- rhombohedral ThHf₂ZrN₄(0001) slab in #166: r2SCAN γ_surf 2.25 J/m2
- monoclinic Cu₂BeSiTe₄(110) slab in #7: r2SCAN γ_surf 0.29 J/m2
- K3SbS3 in P213, (100) surface: r2SCAN+rVV10 γ_surf 0.33 J/m2
- cubic Mg₁₃Hg₄Al₁₂(110) slab in #217: r2SCAN γ_surf 0.71 J/m2
- orthorhombic Mn₃Os₂Si(100) slab in #71: r2SCAN γ_surf 2.24 J/m2
- Sc3Cu5 in P4/mmm, (001) surface: r2SCAN γ_surf 1.71 J/m2
- monoclinic CaO₂ (calcium dioxide) in #15, (101̄) facet: r2SCAN+rVV10 γ_surf 0.71 J/m2
- hexagonal Mn₃Co₂As₅(101̄1) slab in #194: r2SCAN γ_surf 1.09 J/m2
- cubic BaPdGe(210) slab in #198: r2SCAN γ_surf 0.84 J/m2
- rhombohedral TlFe(CO₃)(SeO₃) in #148, (011̄8) facet: r2SCAN+U+rVV10 γ_surf 0.42 J/m2
- orthorhombic FeCo₂Si₃(101) slab in #62: r2SCAN γ_surf 2.18 J/m2
- RuIrZn6 in P-3m1, (11-20) surface: r2SCAN γ_surf 1.28 J/m2
- Zr4W3Re5 in Amm2, (100) surface: r2SCAN γ_surf 2.98 J/m2
- triclinic La₈PdTa₆WO₃₂(001) slab in #1: r2SCAN γ_surf 1.10 J/m2
- tetragonal LaCuBi₂(101) slab in #129: r2SCAN+rVV10 γ_surf 0.84 J/m2
- double perovskite tricalcium tungstate(001) slab: r2SCAN γ_surf 1.14 J/m2